First-principles data

## In in the Σ5 (001) twist grain boundary of FCC Cu, solute coverage of one atom per 0.64 nm²
DFT-PBEsol results
remark: only its sign in r2SCAN was checked against measurements
Rice-Wang change in the work of separation per solute atom (negative if embrittling) (solute at its most stable site on either fracture surface): -0.54 eV

## bare Mo(110), ordered monolayer of the phosphonic acid C12H27O3P (R-PO(OH)2 → RPO3* + H2, R = dodecyl), 4.77 molecules per nm², 1 per cell
rev-vdW-DF2 results
remark: this kind of calculation missed its lab check; such tilts were far too large
tilt of the tails from the surface normal: 34 degrees

## 6-atom Pd cluster on bare Ta-terminated θ-TaN(0001), unreacted with the surface
RPBE results
remark: the same calculation in r2SCAN+rVV10 missed its lab check; a larger cell may hold a lower, longer shape
energy of the heaped or upright form less the flat-lying form: 2.14 eV

## adsorbate-free Rh (111) facet, surface Rh atom (bonded to H and 9 Rh, and to C of the adsorbate; 0.1 Å above the adsorbate-free surface's top heavy atom) beside reacted AlMe2Cl (split into CH3AlCl (on Rh) and CH3 (on Rh)), adsorbed at a surface density of 1.01 × 10¹⁴ per cm²
r2SCAN ΔSCF on r2SCAN+rVV10 geometries results
remark: its lab check passed, but had no case like this; other products may be lower
core-level Rh 3d5/2 binding energy (from the Fermi level, calibrated to one measured line): 307.09 eV
core-level Rh 3d5/2 binding-energy shift (relative to the substrate's own line): -0.13 eV
initial-state part of the Rh 3d5/2 shift (relative to the substrate's own line): -0.24 eV
final-state (screening) part of the Rh 3d5/2 shift (relative to the substrate's own line): 0.11 eV

## wurtzite-type Al0.75Sc0.25N with yttrium substituted on 8.33% of the cation sites, Al32Sc12Y4N48 SQS (one configuration), (0001) film strained biaxially by -1%, homogeneous +P to -P or reverse switching through the layered hexagonal structure
HSE06 on r2SCAN+rVV10 geometries results
remark: not checked against measurements
switching barrier: 338.0 meV per formula unit

## gaseous Mg(SiH3)Cl⁻, doublet, anion of: chloro(silyl)magnesium
ωB97X-D3(BJ) results
zero-point energy: 0.655 eV
lowest harmonic wavenumber: 40 cm-1
highest harmonic wavenumber: 2098 cm-1

## Al_4 cluster on 1L-MoS2, energetically best mounded or standing shape
r2SCAN+rVV10 results
shortest Al-Al distance within the cluster: 2.50 Å
shortest distance to a surface S atom: 2.39 Å
net Bader charge on the cluster: 1.47 e
net Hirshfeld spin moment on the cluster: 0.0 μB
adhesion energy against the free cluster frozen in this shape (positive if bound): 1.86 eV

## oxygen-deficient antipolar Pbca ZrO2 with cation fractions of 6.25% Gd and 6.25% Sc compensated by vacancies at 3.12% of the oxygen positions, 0 GPa, Zr28Gd2Sc2O62 quasirandom supercell, single configuration
r2SCAN+rVV10 results
effective coordination number of Gd: 6.9
mean bond length of Gd: 2.323 Å
effective coordination number of Zr: 6.6
mean bond length of Zr: 2.142 Å
effective coordination number of Sc: 6.3
mean bond length of Sc: 2.142 Å

## pre-reaction complex of the gas-phase oxidative addition Ru(C6H6) + NH3 → RuH(C6H6)(NH2), in the S = 1 spin state
PW6B95-D3(BJ)//ωB97X-D3(BJ) (ωB97X-V for some structures) results
remark: not checked against measurements
enthalpy at 298 K relative to the separated reactants: -87.0 kJ/mol

## gaseous Mo(NMe2)3, name: tris(dimethylamido)molybdenum
ωB97X-D3(BJ) results
zero-point energy: 6.665 eV

## adsorbate-free α-Al2O3(0001), ordered monolayer of the thiol C12H23F3S (R-SH → RS* + H*, R = 12,12,12-trifluorododecyl, H* on a surface anion), 3.83 molecules per square nanometre, with 3 in the computational cell
rev-vdW-DF2 results
remark: this kind of calculation missed its lab check; such changes were mostly too negative; includes a rearrangement of the surface; a surface atom has sunk, which raises the work function, and another form may be as low
change in work function on coating (the step in the vacuum level, with no band bending): 3.33 eV

## wurtzite AlN co-doped with Mg (16.7% of cation sites) and Zr (16.7% of cation sites), (0001) film, +2% biaxial strain, one Al32Mg8Zr8N48 SQS
DFT (LDA) results
remark: not checked against measurements
lattice constant a: 3.291 Å
lattice constant c: 4.855 Å